Simulation summary

Formula; Case; Method; Remark; Result
amorphous SiO₂ surface with an OH density of 4.1 nm⁻²; "reaction O-[C3H9Si]* + ZrCl4 → O-ZrCl3* + [C3H9Si]Cl at a full inhibitor layer of (dimethylamino)trimethylsilane (bound by SiMe3(NMe2) + H* → SiC3H9* + C2H7N; 2.8 per nm²), 1.45 nm² supercell, gas pressure 10 Pa"; transition-state theory on ωB97M-V//r²SCAN+rVV10; "not checked against measurements; one patch of a glass that a learned potential made; the slab has a lower form; with estimated vibrations"; base-10 logarithm of the unimolecular rate constant from the adsorbed state in s⁻¹ at 250 °C -3.2
amorphous Si₃N₄ with surface densities of 4.3 NH₂ and 4.3 NH per nm²; "reaction N-H* + Ru(tmm)(CO)3 → N-Ru(CO)3(tmm·H)* (Ru(tmm)(CO)3 = tricarbonyl(trimethylenemethane)ruthenium) at a full inhibitor layer of butyltrihydroxysilane (bound by Si(nBu)(OH)3 + NH2* → SiC4H11O3* + NH3; 3.4 per nm²), less one molecule per cell,, 1.16 nm² supercell, gas pressure 10 Pa"; transition-state theory on ωB97M-V//r²SCAN+rVV10; "not checked against measurements; its edge-sharing tetrahedra may be unusually reactive; one patch of a glass that a learned potential made; the reference layer relaxed to a lower form; the slab has a lower form; with estimated vibrations"; base-10 logarithm of the unimolecular rate constant from the adsorbed state in s⁻¹ at 250 °C -7.0
amorphous Al₂O₃ surface with an OH density of 7.2 nm⁻²; "reaction MoCl5 → MoCl4* + Cl* at a full inhibitor layer of ethanol (bound by EtOH + OH* → C2H5O* + H2O; 5.4 per nm²), 1.11 nm² supercell, gas pressure 10 Pa"; transition-state theory on rev-vdW-DF2//r²SCAN+rVV10; "not checked against measurements; from a constrained structure, not a true saddle; one patch of a glass that a learned potential made; the slab has a lower form; the top may be a constrained point on the way into the layer; with estimated vibrations"; base-10 logarithm of the unimolecular rate constant from the adsorbed state in s⁻¹ at 400 °C 4.8